Calculated properties

transition-state theory on optB88-vdW//r²SCAN+rVV10 run on amorphous HfO2 with 6.7×10¹⁴ OH/cm², reaction O-[C4H12NSi]* + Hf(OiPr)4 → O-Hf(OiPr)3* + [C4H12NSi]OiPr (Hf(OiPr)4 = tetraisopropoxohafnium) at a full inhibitor layer of bis(dimethylamino)dimethylsilane (bound by SiMe2(NMe2)2 + H* → SiC4H12N* + C2H7N; 1.7 per nm²), less one molecule per cell,, 1.19 nm² surface unit cell, gas-phase pressure of 10 Pa (remark: not checked against measurements; crowded by its periodic images; one patch of a glass that a learned potential made; with estimated vibrations) finished: log k (base 10, k in s⁻¹) for the surface reaction from the adsorbed state at 250 °C = -2.6
transition-state theory on optB88-vdW//r²SCAN+rVV10 run on clean TiN(100), reaction Hf(MeCp)2Me2 → Hf(MeCp)Me2* + MeCp* (Hf(MeCp)2Me2 = dimethylbis(methylcyclopentadienyl)hafnium), 1.78 nm² surface unit cell, gas-phase pressure of 10 Pa (remark: r2SCAN+rVV10 missed its lab check on sticking probabilities; with estimated vibrations) finished: log k (base 10, k in s⁻¹) for the surface reaction from the adsorbed state at 250 °C = -0.9
transition-state theory on optB88-vdW//r²SCAN+rVV10 run on clean copper (111) surface, reaction [C5HF6O2]* + HfCl4 → Cl* + [C5HF6O2]HfCl3* at a full inhibitor layer of hexafluoroacetylacetone (enol) (bound by Hhfac → C5HO2F6* + ½ H2; 2.7 per nm²), 1.48 nm² surface unit cell, gas-phase pressure of 10 Pa (remark: not checked against measurements; a higher saddle may lie on the way; from a constrained structure, not a true saddle; the top may be a constrained point on the way into the layer; with estimated vibrations) finished: log k (base 10, k in s⁻¹) for the surface reaction from the adsorbed state at 250 °C = 7.1, log10 of the fraction of impinging molecules that react at 250 °C = -5.5
transition-state theory on optB88-vdW//r²SCAN+rVV10 run on clean tungsten (110) surface, reaction [C4H9S]* + MoCl5 → Cl* + [C4H9S]MoCl4 at a full inhibitor layer of butanethiol (bound by BuSH → C4H9S* + ½ H2; 6.1 per nm²), less one molecule per cell,, 1.48 nm² surface unit cell, gas-phase pressure of 10 Pa (remark: not checked against measurements; from a constrained structure, not a true saddle; the adsorbed precursor is ionized, so this holds only at about one per cell; the reference layer relaxed to a lower form; the top may be a constrained point on the way into the layer; with estimated vibrations) finished: log k (base 10, k in s⁻¹) for the surface reaction from the adsorbed state at 400 °C = 3.4
transition-state theory on optB88-vdW//r²SCAN+rVV10 run on methylated amorphous SiO2 with 2.8 Si-CH3/nm² and 1.4 OH/nm² (model of SiOCH), reaction O-H* + AlHMe2 → O-AlHMe* + CH4 (AlHMe2 = hydridodimethylaluminium) at a full inhibitor layer of (dimethylamino)trimethylsilane (bound by SiMe3(NMe2) + H* → SiC3H9* + C2H7N; 0.7 per nm²), 1.45 nm² surface unit cell, gas-phase pressure of 10 Pa (remark: not checked against measurements; one patch of a glass that a learned potential made; the slab may have a lower form; with estimated vibrations) finished: log k (base 10, k in s⁻¹) for the surface reaction from the adsorbed state at 250 °C = -0.8